V5Mn in Cmmm
functional: r2SCAN
calculated energy gap: 0.0 eV

RuNiRbCl6 in P312, #149
functional: HSE06
calculated energy gap: 2.1 eV

NaLi3Ce2Se6 in C2/m
functional: HSE06
calculated energy gap: 1.4 eV

BiAgSr2 in P4/mmm, #123
functional: HSE06
calculated energy gap: 0.0 eV